Simulation summary

Within r²SCAN, a vacancy of O next to a vacancy of O in cubic Y2O3 [Ia-3] (in its lowest form at each charge) (remark: a doubtful electronic state; not checked against measurements) is found to have a relaxation volume of the defect with charge 0 of 2.2 Å³, a lowest (most negative or least positive) strain derivative of the formation energy among defect orientations, (001) biaxial tension, q = 0 of -40 meV/%, a maximum dE_f/dε over defect orientations for biaxial tensile strain in the (001) plane, charge state 0 of -7 meV/%, a minimum ∂E<sub>form</sub>/∂ε over orientations, uniaxial tension along [110] with lateral relaxation, charge state 0 of -16 meV/% and a strain derivative of the defect formation energy for uniaxial stress along [110] (tensile strain positive), charge state 0, maximum over defect orientations of -1 meV/%.

A H–As defect pair (H<sub>i</sub>–As<sub>C</sub>) in diamond (C) (most stable geometry for each charge state) was studied in r²SCAN, where its relaxation volume of the defect with charge 0 equals 14.3 Å³, its rate of change of formation energy with (001) in-plane biaxial tensile strain at charge 0 equals -720 meV/%, its minimum ∂E<sub>form</sub>/∂ε over orientations, uniaxial tension along [110] with lateral relaxation, charge state 0 equals -405 meV/% and its strain derivative of the defect formation energy for uniaxial stress along [110] (tensile strain positive), charge state 0, maximum over defect orientations equals -305 meV/%.

An O–H defect pair (O<sub>i</sub>–H<sub>i</sub>) in monoclinic HfO<sub>2</sub> (most stable geometry for each charge state) was studied in HSE (remark: the pair may not be bound; not checked against measurements), where its relaxation volume in charge state +2 with the Fermi level at the valence band maximum equals 8.7 Å³ and its relaxation volume in charge state +2 with the Fermi level at the conduction band minimum equals 8.9 Å³.

Within r²SCAN, a Ge interstitial in diamond-cubic Ge (most stable geometry for each charge state) is found to have a relaxation volume of the defect with charge 0 of 24.5 Å³, a lowest (most negative or least positive) strain derivative of the formation energy among defect orientations, (001) biaxial tension, q = 0 of -170 meV/%, a maximum dE_f/dε over defect orientations for biaxial tensile strain in the (001) plane, charge state 0 of -129 meV/%, a minimum ∂E<sub>form</sub>/∂ε over orientations, uniaxial tension along [110] with lateral relaxation, charge state 0 of -125 meV/% and a strain derivative of the defect formation energy for uniaxial stress along [110] (tensile strain positive), charge state 0, maximum over defect orientations of -42 meV/%.

Cu on Ru's site at the intrinsic stacking fault on (111) in Ru [Fm-3m] was studied in r2SCAN (VASP), where its relaxation volume Ω<sub>rel</sub> in the bulk-like region distant from the fault equals -1.2 Å³.

Within r²SCAN, a vacancy–B defect pair (Va<sub>O</sub>–B<sub>Mg</sub>) in rock-salt MgO (most stable geometry for each charge state) (remark: not checked against measurements) is found to have a relaxation volume in charge state +2 with the Fermi level at the valence band maximum of 5.9 Å³ and a relaxation volume in charge state +2 with the Fermi level at the conduction band minimum of 25.5 Å³.

Within DD-r2SCAN, an interstitial Na atom in alpha-quartz SiO<sub>2</sub> (most stable geometry for each charge state) (remark: not checked against measurements) is found to have a relaxation volume in charge state +1 with the Fermi level at the valence band maximum of 14.5 Å³, a relaxation volume in charge state +1 with the Fermi level at the conduction band minimum of 35.2 Å³, a rate of change of the formation energy with equibiaxial tensile strain in (001), charge +1, Fermi level at the top of the valence band of -83 meV/%, a dE_f/dε for uniaxial stress ∥ [100] (ε > 0 in tension, q = +1, E<sub>F</sub> = E<sub>VBM</sub>, min. over orientations) of -57 meV/% and a formation energy change per unit tensile strain under [100] uniaxial stress, highest value over orientations, q = +1, E<sub>F</sub> at the valence band maximum of 7 meV/%.

Within r²SCAN, a substitutional Ag dopant in Cu [Fm-3m] is found to have a relaxation volume in a 216-site supercell of 6.6 Å³, a d<sub>min</sub>(defect–Cu) of 2.59 Å and a Bader charge on the Ag point-defect atom of -0.18 e.

A substitutional Al impurity at the Zr site in ordered Hf<sub>0.5</sub>Zr<sub>0.5</sub>O<sub>2</sub> [Pc] (ordered phase of the alloy, minimum-energy defect configuration at each q) was studied in r²SCAN (remark: not checked against measurements), where its relaxation volume in charge state -1 with the Fermi level at the valence band maximum equals -2.5 Å³, its relaxation volume in charge state -1 with the Fermi level at the conduction band minimum equals -4.6 Å³, its rate of change of the formation energy with equibiaxial tensile strain in (001), charge -1, Fermi level at the top of the valence band equals 48 meV/% and its linear coefficient of E<sub>f</sub>(ε) for uniaxial stress in the [100] direction, ε > 0 in tension, charge state -1, ε<sub>F</sub> at the VBM equals 1 meV/%.

An interstitial Zn atom in zinc-blende Si<sub>0.5</sub>Ge<sub>0.5</sub> [F-43m] (ordered alloy, lowest-energy configuration along the migration path) was studied in r²SCAN (remark: not checked against measurements), where its relaxation volume of the defect with charge 0 equals 13.2 Å³.

A Ca interstitial in Al<sub>2</sub>Ca [Fd-3m] (forcing a single Al atom off its regular site) was studied in r²SCAN, where its relaxation volume in a 192-site supercell equals 52.2 Å³ and its d<sub>min</sub>(defect–Al) equals 2.99 Å.

Within GGA-PBEsol, interstitial W in wurtzite GaN [P63mc] (in the lowest form on its migration path) (remark: not checked against measurements) is found to have a relaxation volume in charge state +3 with the Fermi level at the valence band maximum of 21.9 Å³ and a relaxation volume in charge state +3 with the Fermi level at the conduction band minimum of 38.7 Å³.